## Al3Ta2 (space group Fdd2, no. 43), (1 0 0) surface plane, 9.1 Å thick film
r²SCAN+SOC results
calculated band gap: 0.00 eV

## BGa4P4Sb, (11-20) slab, roughly 8 angstroms thick, using the ordered phase's crystallographic axes
WC results
ionization potential: 4.75 eV

## BaBi2O6 (space group Fddd, no. 70)
r²SCAN+rVV10 results
calculated band gap: 1.64 eV
experiment: BaBi2O6 (P-31m): optical gap = 1.93 eV (diffuse reflectance)

## CdSiTe4Tl2 (space group I-42m, no. 121)
PET-OMat-S (machine-learned potential) results
volume: 33.4 Å³/atom

## pyrochlore manganese pyroantimonate, point defect V_O× (4-fold site), supercell of 44 atoms
PBEsol results
remark: not the ground state
mean outward shift of the defect site's first shell of neighbours: 0.312 Å
largest shift of a host atom: 0.326 Å

## MgRh2Sn2Y (space group C2/m, no. 12)
r²SCAN results
density of states within about 0.4 eV of the Fermi level: 0.459 states/eV per atom

## PtRh, (10-11) slab, ~9 Å slab cut parallel to {533} of the cubic parent structure, with Co occupying the outermost Pt sites
HSE06 results
density of states within about 0.2 eV of the Fermi level: 0.537 states/eV per atom
spin polarisation near the Fermi level: -41.74 %
largest spin moment on one atom: 2.486 μB

## CdHg2STe2 (space group Imm2, no. 44), (1 0 0) surface plane, 4.5 Å thick film
r²SCAN results
electron affinity: 4.12 eV

## Fe5NiPt4 (space group Pmmm, no. 47)
PET-OMat-S (machine-learned potential) results
shear modulus (Hill average): 114.5 GPa
Young's modulus (Hill average): 276.3 GPa
Poisson's ratio (Hill average): 0.206
longitudinal speed of sound in a polycrystal: 4.633 km/s
transverse speed of sound in a polycrystal: 2.818 km/s
elastic Debye temperature: 395.5 K

## BiCa4ITe2 (space group I4/mmm, no. 139), point defect I_Ca× (next to 2 Bi, 2 I and 2 Te), supercell of 32 atoms
HSE06 results
calculated widest gap near the Fermi level: 1.491 eV
calculated gap between filled and empty levels: 0.000 eV
net spin moment of the cell: 1 μB
largest spin moment on one atom: 0.254 μB

## Cu5MnPt2 (space group Pbam, no. 55), point defect V_Mn×, 32-atom simulation cell, with respect to the elemental phases
PBEsol results
formation energy: 1.60 eV

## ScGeTaO6 (space group P42nm), Ti substituting for Sc, 1 in 4
r²SCAN results
lattice constant a: 4.638 Å
lattice constant c: 9.096 Å
mean distance from the doped site to its 6 nearest neighbours: 2.041 Å
change in volume per atom: -0.896 %